* Ta2NbWC2 (space group P3m1), (11-20) face, 7.7 Å film: HSE06 electron work function 3.56 eV